crystal	space group	method	result
monoclinic TaTi$_2$BiO$_8$	C2/m	DFT-r2SCAN	5d-projected electron count per Ta site in the occupied bands 2.3; barycentre of the filled part of the Ta 5d band referenced to the valence band edge E$_v$ -4.50 eV; 2p-projected electron count per O site in the occupied bands 4.9; barycentre of the filled part of the O 2p band referenced to the valence band edge E$_v$ -3.16 eV
monoclinic In$_5$Co$_2$Ti$_2$Zr$_2$	P2/m	DFT-r2SCAN	5s-projected electron count per In site in the occupied bands 1.1; In 5s-band center vs. E$_F$ (occupied states) -6.00 eV; 5p-projected electron count per In site in the occupied bands 2.3; In 5p-band center vs. E$_F$ (occupied states) -3.07 eV
rhombohedral PtY$_2$S	R$\bar{3}$m	DFT-r2SCAN	4d-projected electron count per Y site in the occupied bands 2.0; Y 4d-band center vs. E$_F$ (occupied states) -3.11 eV; 5d-projected electron count per Pt site in the occupied bands 9.0; Pt 5d-band center vs. E$_F$ (occupied states) -3.59 eV; 3p-projected electron count per S site in the occupied bands 4.8; S 3p-band center vs. E$_F$ (occupied states) -4.54 eV
Zn2Cr3O8	P-1	r2SCAN+U	3d-projected electron count per Zn site in the occupied bands 9.9; barycentre of the filled part of the Zn 3d band referenced to the valence band edge E$_v$ -5.22 eV; 3d-projected electron count per Cr site in the occupied bands 3.9; barycentre of the filled part of the Cr 3d band referenced to the valence band edge E$_v$ -3.23 eV; 2p-projected electron count per O site in the occupied bands 5.0; barycentre of the filled part of the O 2p band referenced to the valence band edge E$_v$ -3.58 eV
rhombohedral NiSb$_3$P$_6$O$_{24}$	R3	r2SCAN+U	3p-projected electron count per P site in the occupied bands 1.1; barycentre of the filled part of the P 3p band referenced to the valence band edge E$_v$ -5.31 eV; 2p-projected electron count per O site in the occupied bands 5.0; barycentre of the filled part of the O 2p band referenced to the valence band edge E$_v$ -2.97 eV
Fe3Al	Fm-3m	DFT-r2SCAN	3d-projected electron count per Fe site in the occupied bands 6.8; Fe 3d-band center vs. E$_F$ (occupied states) -2.61 eV; 3p-projected electron count per Al site in the occupied bands 2.8; Al 3p-band center vs. E$_F$ (occupied states) -3.69 eV
monoclinic Pb$_2$SO$_4$F$_2$	C2/c	DFT-r2SCAN	2p-projected electron count per O site in the occupied bands 4.9; barycentre of the filled part of the O 2p band referenced to the valence band edge E$_v$ -3.36 eV; 2p-projected electron count per F site in the occupied bands 5.6; barycentre of the filled part of the F 2p band referenced to the valence band edge E$_v$ -3.50 eV
monoclinic Ag$_7$Pd$_3$	C2/m	DFT-r2SCAN	4d-projected electron count per Pd site in the occupied bands 9.6; Pd 4d-band center vs. E$_F$ (occupied states) -2.03 eV; 4d-projected electron count per Ag site in the occupied bands 9.9; Ag 4d-band center vs. E$_F$ (occupied states) -4.49 eV
orthorhombic Ga$_3$LaSrO$_7$	Cmm2	DFT-r2SCAN	5d-projected electron count per La site in the occupied bands 1.1; barycentre of the filled part of the La 5d band referenced to the valence band edge E$_v$ -2.05 eV; 4f-projected electron count per La site in the occupied bands 0.2; barycentre of the filled part of the La 4f band referenced to the valence band edge E$_v$ -1.24 eV; 4s-projected electron count per Ga site in the occupied bands 0.5; barycentre of the filled part of the Ga 4s band referenced to the valence band edge E$_v$ -4.89 eV
orthorhombic GaTeCl	Pnnm	r2SCAN+rVV10	4s-projected electron count per Ga site in the occupied bands 1.1; barycentre of the filled part of the Ga 4s band referenced to the valence band edge E$_v$ -6.56 eV; 4p-projected electron count per Ga site in the occupied bands 1.8; 5s-projected electron count per Te site in the occupied bands 1.7; barycentre of the filled part of the Te 5s band referenced to the valence band edge E$_v$ -10.37 eV; 5p-projected electron count per Te site in the occupied bands 4.1
monoclinic C$_{14}$H$_{12}$MnN$_2$O$_6$	P2$_1$/c	r2SCAN+rVV10	2p-projected electron count per N site in the occupied bands 3.0; barycentre of the filled part of the N 2p band referenced to the valence band edge E$_v$ -4.84 eV; 1s-projected electron count per H site in the occupied bands 0.6; barycentre of the filled part of the H 1s band referenced to the valence band edge E$_v$ -7.11 eV; 3d-projected electron count per Mn site in the occupied bands 5.2; barycentre of the filled part of the Mn 3d band referenced to the valence band edge E$_v$ -1.70 eV
Ca2Pt2Ga3Ge	Cm	DFT-r2SCAN	5d-projected electron count per Pt site in the occupied bands 9.0; Pt 5d-band center vs. E$_F$ (occupied states) -3.70 eV; 4s-projected electron count per Ga site in the occupied bands 1.3; Ga 4s-band center vs. E$_F$ (occupied states) -6.46 eV; 4p-projected electron count per Ga site in the occupied bands 2.4; Ga 4p-band center vs. E$_F$ (occupied states) -3.11 eV